## SF6 on amorphous SiO2 with 4.1 Si-CH3 groups/nm², coverage 0.69 per nm², intact
r2SCAN+rVV10 results
remark: one small patch, and a learned potential made the glass
shortest nonbonded distance from adsorbate F to surface C: 3.00 Å
largest change in S-F bond length on adsorption: -0.008 Å